Computed values

DFT-PBEsol predicts that BaGa2H2 (P-3m1) (relaxed using the r2SCAN functional) has an average Fermi velocity of 5.59 ×10⁵ m/s.

DFT-r2SCAN predicts that CaTl3 (Pm-3m) (relaxed using the r2SCAN functional) has an average Fermi velocity of 11.1 ×10⁵ m/s.

DFT-r2SCAN gives Lu3Ni6Si2 (Im-3m) (relaxed using the r2SCAN functional) an average Fermi velocity of 2.49 ×10⁵ m/s.

DFT-r2SCAN gives BaP4Pd2 (I4/mmm) (relaxed using the r2SCAN functional) an average Fermi velocity of 5.39 ×10⁵ m/s.

r2SCAN + SOC gives CsCl-type LiAg (Pm-3m) (r2SCAN structure) an average Fermi velocity of 11.9 ×10⁵ m/s.

DFT-PBEsol predicts that Au4Sc (I4/m) (relaxed using the r2SCAN functional) has an average Fermi velocity of 7.29 ×10⁵ m/s.

DFT-PBEsol gives Au2InGa2 (P63/mmc) (r2SCAN structure) an average Fermi velocity of 10.3 ×10⁵ m/s.

DFT-r2SCAN predicts that CdZr2 (I4/mmm) (relaxed using the r2SCAN functional) has an average Fermi velocity of 4.58 ×10⁵ m/s.